Ag₁₄ZnGe (space group #38)
functional: r2SCAN
resistivity times mean free path along worst axis: 14.9 ×10⁻¹⁶ Ω m²